First-principles data

alpha-alumina, C at the O position, charge +2, C1 symmetry, local vibrational mode: the only one
functional: HSE06 at r2SCAN's lattice
remark: its lab check passed, but had no case like this; may lie within the host's longitudinal optical band
ν_harm: 942 1/cm

amorphous In-Ga-Zn oxide (In:Ga:Zn = 2:1:1), H atom (of a hydroxyl; nearest O at 0.997 and 1.73 Å; its O has Zn at 2.06 Å (which has 5 O), Ga at 2.08 Å (5 O), In at 2.12 Å (6 O)) at interstitial H (charge +1; as a hydroxyl; nearest metals Zn at 2.5 Å, Ga at 2.5 Å, In at 2.6 Å, Ga at 2.7 Å and In at 2.8 Å)
functional: HSE06 on r2SCAN geometries
remark: such values missed their lab check, which had only other elements; a learned potential made the glass
C_Q (e²qQ/h) of ²H: 0.200 MHz
asymmetry parameter of the nuclear quadrupole interaction: 0.02

ferroelectric orthorhombic zirconia, La at the Zr position
functional: r2SCAN with HSE06 band edges + a polaron self-interaction correction
remark: less sure for a partly filled d or f shell; a charge may not be stable; the host's gap may be too narrow; this method missed its lab check
(1+/0) donor level above the valence band: 0.86 eV
(1+/0) donor level below the conduction band: 4.64 eV
(0/1-) acceptor level above the valence band: 0.88 eV
(0/1-) acceptor level below the conduction band: 4.62 eV

clean W(110), reaction HfCp(NMe2)3 → Hf(C5H5)(NMe2)2* + NMe2* (HfCp(NMe2)3 = (cyclopentadienyl)tris(dimethylamido)hafnium) at a full inhibitor layer of bis(dimethylamino)dimethylsilane (bound by SiMe2(NMe2)2 → SiC4H12N* + C2H6N*; 1.3 per nm²), 1.48 nm² cell, gas at 10 Pa
functional: transition-state theory on optB88-vdW//r2SCAN+rVV10
remark: not checked against measurements; an unconfirmed saddle; the inhibitors move aside, over an unknown barrier; the product can fall back, so it assumes a further step that takes 1 s; with estimated vibrations
log10 of the net rate per site in s⁻¹ at 150 °C, ignoring competing reactions: -32.3
log10 of the net rate per site in s⁻¹ at 250 °C, ignoring competing reactions: -29.9
log10 of the net rate per site in s⁻¹ at 350 °C, ignoring competing reactions: -28.3

gaseous SiBr(NMe2), name: bromo(dimethylamido)silicon
functional: ωB97M-V without VV10//ωB97X-D3(BJ)
electric dipole moment: 3.22 D

nickel monoaluminide in Pm-3m, no. 221, Fe at the Ni position, rich limits set by the pure elements or spontaneous vacancies, ignoring other compounds
functional: optB86b-vdW on r2SCAN geometries
remark: not checked against measurements
heat of solution of bulk iron at the Ni-rich limit: 0.65 eV
heat of solution of bulk iron at the Al-rich limit: -0.42 eV

F_i in a-Ga-Zn-O (Ga:Zn = 1:5), Fermi level at the conduction band minimum, against ½F2
functional: DD-PBE0
remark: a learned potential made the glass; not checked against measurements
root-mean-square deviation of the formation energy from its site average, charge -1: 0.25 eV

aluminum nitride, Be at the Al position
functional: DD-RSH-CAM
remark: this method missed its lab check
(0/1-) acceptor level above the valence band: 1.76 eV
(0/1-) acceptor level below the conduction band: 4.64 eV

a 5-layer stack of WSe2 in AbA BcB CaC AcA CaC stacking, sites lettered from the bottom, anions in capitals
functional: HSE06 on r2SCAN+rVV10 geometries
remark: not checked against measurements
absolute Γ-point VBM position (referenced to the vacuum above): -5.256 eV
layer-resolved VBM weight (layer 1, numbered bottom to top): 3 %
layer-resolved VBM weight (layer 2, numbered bottom to top): 18 %
layer-resolved VBM weight (layer 3, numbered bottom to top): 39 %
layer-resolved VBM weight (layer 4, numbered bottom to top): 33 %
layer-resolved VBM weight (layer 5, numbered bottom to top): 8 %

Al3Ti(110) slab with one N atom substituted at the Ti site 1.3 Å below its Al-terminated surface, N relaxes off the site
functional: r2SCAN+rVV10 on rescaled rev-vdW-DF2 geometries
remark: the same calculation in rev-vdW-DF2 missed its lab check on pure metals; metastable, as a structure with a displaced host atom lies lower
E_subst for N replacing Ti, with μ(N) = E(NH3, gas) − (3/2)E(H2, gas) and μ(Ti) = E(solid Ti) per atom: 2.58 eV
E_seg (vs. equivalent site 4.0 Å deep, negative when this site is preferred): 0.11 eV

O–Si bond scission of SiO* to O* + Si* over the Si termination of tetragonal WSi2(112)
functional: rev-vdW-DF2
remark: not checked against measurements; the surface itself rearranges
ΔE of reaction with adsorbates at infinite separation: 0.03 eV

gas-phase dissociative ionization e⁻ + Ni(OH)(Me-amd) → Ni(OH)⁺ + Me-amd + 2 e⁻, Me-amd: N,N'-dimethylacetamidinato
functional: PBE0-D3(BJ)//ωB97X-D3(BJ)
remark: not checked against measurements
thermodynamic threshold (T = 0 K): 11.95 eV

4H-silicon carbide, Cl at the C position, on the hexagonal site of C, net spin 1 μB at charge 0 and 0 μB at charge -1
functional: HSE06
remark: such values missed their lab check
relaxation energy in charge state 0, from the equilibrium geometry of charge state -1: 0.55 eV
dimensionless Huang–Rhys coupling constant S for the defect relaxing in charge state 0 from its charge -1 geometry: 8.7
effective vibrational quantum ħΩ at charge 0 along the generalized coordinate Q between charge states 0 and -1: 58 meV
relaxation energy in charge state -1, from the equilibrium geometry of charge state 0: 0.44 eV
dimensionless Huang–Rhys coupling constant S for the defect relaxing in charge state -1 from its charge 0 geometry: 6.7
effective vibrational quantum ħΩ at charge -1 along the generalized coordinate Q between charge states 0 and -1: 60 meV

B3 aluminum phosphide, H at the P position, in the growth that favours it most, with chemical potentials relative to the elements of -0.71 eV for H and -1.49 eV for P
functional: r2SCAN with HSE06 band edges
remark: not checked against measurements
energy of formation for net charge +2 with the electron chemical potential at the VBM: 0.82 eV
energy of formation for net charge +1 with the electron chemical potential at the VBM: 2.09 eV
energy of formation for net charge 0 with the electron chemical potential at the VBM: 3.28 eV
energy of formation for net charge -1 with the electron chemical potential at the VBM: 5.51 eV
energy of formation for net charge -2 with the electron chemical potential at the VBM: 8.28 eV
formation energy ΔE_f with the Fermi level at the center of the bandgap: 3.11 eV

La on Ti's site in a stack of monoclinic HfO2(010) between TiN(001) electrodes, 1.0 Å from the electrode's outer plane at interface 1, at a site bonded to 5 N + 1 O, 9.4×10¹³ per cm²
functional: HSE06
remark: one site in one model
Bader charge of the La atom: 1.99 e

reaction Rh(EtCp)(CO)2(g) + 7 O2(g) → Rh(s) + 7 CO2(g) + 2 CO(g) + 9/2 H2(g)
functional: r2SCAN+rVV10//rev-vdW-DF2
remark: this method missed its lab check, putting depositions too far uphill
ΔE_rxn (electronic): -25.05 eV
reaction free energy ΔG(T = 200 °C, p_i = 1 bar for each gas): -28.87 eV
reaction free energy ΔG(T = 300 °C, p_i = 1 bar for each gas): -29.51 eV
reaction free energy ΔG(T = 400 °C, p_i = 1 bar for each gas): -30.16 eV